{"formula": "ZnTiH6", "sg": "R-3m", "xc": "DFT-PBEsol", "formation enthalpy [eV per atom]": 0.19}
{"formula": "PtCu15", "sg": "P-6m2", "xc": "SevenNet-l3i5 (machine-learned potential)", "formation enthalpy [eV per atom]": -0.04}
{"formula": "Cu4HfGeO8", "sg": "C2/m", "xc": "SevenNet-l3i5 (machine-learned potential)", "formation enthalpy [eV per atom]": -1.32}
{"formula": "YNi2Ga", "sg": "P63/mmc", "xc": "AM05", "remark": "doubtful: it includes the strain energy of another functional's geometry", "formation enthalpy [eV per atom]": -0.53}
{"formula": "Ti3ZrC4", "sg": "Cmmm", "xc": "DFT-r2SCAN", "formation enthalpy [eV per atom]": -0.99}
{"formula": "In3BN2As2", "sg": "Cm", "xc": "MS2", "remark": "doubtful: it includes the strain energy of another functional's geometry", "formation enthalpy [eV per atom]": 0.07}
{"formula": "ZnCu3O4", "sg": "Pm-3n", "xc": "BEEF-vdW", "remark": "doubtful: it includes the strain energy of another functional's geometry", "formation enthalpy [eV per atom]": -0.66}
{"formula": "SrSnZnSb2", "sg": "Cmc21", "xc": "TPSS", "remark": "doubtful: it includes the strain energy of another functional's geometry", "formation enthalpy [eV per atom]": -0.43}
{"formula": "Nb3Sn2", "sg": "P4/mbm", "xc": "PET-OMat-S (machine-learned potential)", "formation enthalpy [eV per atom]": 0.06}
{"formula": "LiNa2F4", "sg": "Fd-3m", "xc": "DFT-PBEsol", "formation enthalpy [eV per atom]": -2.25}
{"formula": "Ni5CdP", "sg": "P4/mmm", "xc": "r2SCAN+rVV10", "formation enthalpy [eV per atom]": -0.20}
{"formula": "K2LiAs", "sg": "Cmcm", "xc": "DFT-HSE06", "formation enthalpy [eV per atom]": -0.52}